formula & symmetry & system & method & E_vac − E_F [eV] \\
\hline
hexagonal BaMg₃ & P6₃/mmc & (0001) surface plane, slab thickness = 10.7 Å & HSE & 3.15 \\
hexagonal IrB₃ & P6̄m2 & (112̄0) surface plane, slab thickness = 7.3 Å & SG4 & 5.37 \\
cubic BaPdSn & P2₁3 & (110) surface plane, slab thickness = 10.0 Å & r²SCAN & 2.63 \\
CdI₂ & - & substitutional Te on the I site in a sheet, 1 out of 24 & DFT-LDA & 6.07 \\